We ran PBEsol on a Ga_Pb center (next to 3 Se and 3 Te) in Pb3Se2Te (P-3m1) (under -1.5% of biaxial strain in the (0001) plane ({111} on the underlying cubic axes), 16.7% Ga) (remark: doubtful) and found that its total spin moment per cell is 0.469 μB and its maximum local spin moment is 0.089 μB. When a neutral Pt_As center in InPt5As (P4/mmm) (28-atom cell, from the pure elements) is calculated with SevenNet-l3i5 (machine-learned potential), the ΔE_f is 1.70 eV.